r²SCAN+rVV10 gives a surface Ti atom (bonded to 6 O; 1.5 Å below the adsorbate-free surface's top heavy atom) beside intact adsorbed MoF6 on hydroxylated anatase TiO2(001) slab with 4.7 terminally bound OH per nm² of surface (coverage 0.78 per nm²) (remark: the real surface's full reconstruction is left out; at best metastable, as a reacted form is lower) a shortest Ti-O bond distance of 1.82 Å and a longest Ti–O bond length of 2.12 Å.